hexagonal GaMnS₇Sm₃ (P6₃), at 300 K
functional: DFT-r2SCAN
phonon frequency at 50% of cumulative κ_lat (grain size 100 nm): 41 cm⁻¹
phonon frequency at 90% of cumulative κ_lat (grain size 100 nm): 105 cm⁻¹

trigonal NiO₆RuSb (P3̄1c), at 600 K
functional: r2SCAN+U
phonon frequency at 50% of cumulative κ_lat (grain size 100 nm): 92 cm⁻¹
phonon frequency at 90% of cumulative κ_lat (grain size 100 nm): 260 cm⁻¹

rhombohedral Bi₂SrTe₄ (R3̄m), at 300 K
functional: r2SCAN+rVV10
phonon frequency at 50% of cumulative κ_lat (grain size 100 nm): 36 cm⁻¹
phonon frequency at 90% of cumulative κ_lat (grain size 100 nm): 88 cm⁻¹

rhombohedral BaCaS₂ (R3̄m), at 600 K
functional: r2SCAN+rVV10
phonon frequency at 50% of cumulative κ_lat (grain size 100 nm): 67 cm⁻¹
phonon frequency at 90% of cumulative κ_lat (grain size 100 nm): 173 cm⁻¹

monoclinic tellurium dioxide (C2/c), at 300 K
functional: r2SCAN+rVV10
phonon frequency at 50% of cumulative κ_lat (grain size 100 nm): 66 cm⁻¹
phonon frequency at 90% of cumulative κ_lat (grain size 100 nm): 332 cm⁻¹

orpiment (As2S3) (P21/c), at 600 K
functional: r2SCAN+rVV10
phonon frequency at 50% of cumulative κ_lat (grain size 100 nm): 51 cm⁻¹
phonon frequency at 90% of cumulative κ_lat (grain size 100 nm): 106 cm⁻¹

CaMo2O4 (Fd-3m), at 600 K
functional: r2SCAN+U
phonon frequency at 50% of cumulative κ_lat (grain size 100 nm): 78 cm⁻¹
phonon frequency at 90% of cumulative κ_lat (grain size 100 nm): 206 cm⁻¹

hexagonal tellurium trioxide (P6₃22), at 600 K
functional: DFT-r2SCAN
phonon frequency at 50% of cumulative κ_lat (grain size 100 nm): 128 cm⁻¹
phonon frequency at 90% of cumulative κ_lat (grain size 100 nm): 269 cm⁻¹

cubic AuInZr (F4̄3m), at 300 K
functional: DFT-r2SCAN
phonon frequency at 50% of cumulative κ_lat (grain size 100 nm): 73 cm⁻¹
phonon frequency at 90% of cumulative κ_lat (grain size 100 nm): 140 cm⁻¹

CuMnCr4S8 (F-43m), at 300 K
functional: DFT-r2SCAN
phonon frequency at 50% of cumulative κ_lat (grain size 100 nm): 75 cm⁻¹
phonon frequency at 90% of cumulative κ_lat (grain size 100 nm): 167 cm⁻¹

monoclinic CrSbSe₄ (C2/m), at 600 K
functional: r2SCAN+rVV10
phonon frequency at 50% of cumulative κ_lat (grain size 100 nm): 60 cm⁻¹
phonon frequency at 90% of cumulative κ_lat (grain size 100 nm): 111 cm⁻¹

rhombohedral CrS₃Sc (R3̄), at 600 K
functional: DFT-r2SCAN
phonon frequency at 50% of cumulative κ_lat (grain size 100 nm): 90 cm⁻¹
phonon frequency at 90% of cumulative κ_lat (grain size 100 nm): 218 cm⁻¹